DFT results

the gas-phase reaction Rh(EtCp)(cod) + H2 → RhH(cod) + EtCpH, cod: 1,5-cyclooctadiene; r2SCAN-D4//PBE0-D3(BJ) (remark: not checked against measurements); reaction enthalpy at 298 K: 208.5 kJ/mol
gas-phase reaction Al(CH3CH2CH2CH2)(CH3)2 → Al(C2H4)(CH3)2 + C2H5; RPBE//PBE0-D3(BJ) (remark: not checked against measurements); reaction enthalpy at 298 K: 248.6 kJ/mol
gas-phase reaction CH3CH(CH3)CH2CH(CH3)CH3 → CH3CH(CH3)CH2CHCH3 + CH3; rev-vdW-DF2//PBE0-D3(BJ) (remark: not checked against measurements); reaction enthalpy at 298 K: 353.8 kJ/mol
gas-phase reaction SiCl3N(C(CH3)(NCH(CH3)2))(CH(CH3)2) → SiCl3N(C(CH3)(NCH(CH3)2))(CHCH3) + CH3; ωB97M-V//PBE0-D3(BJ) (remark: not checked against measurements); reaction enthalpy at 298 K: 323.8 kJ/mol